Benchmark for hexagonal Ag2O (P-3m1)

Lattice constant c: expt.: 4.941 Å (anti-CdI2 type, high-temperature/high-pressure form) | calculated: DFT-PBEsol 4.974 Å; DFT (LDA) 4.934 Å; DFT-r2SCAN 4.883 Å; DFT-PBE 4.984 Å
Lattice constant a: expt.: 3.072 Å (anti-CdI2 type, high-temperature/high-pressure form) | calculated: DFT-PBE 3.196 Å; DFT-r2SCAN 3.178 Å; DFT (LDA) 3.039 Å; DFT-PBEsol 3.088 Å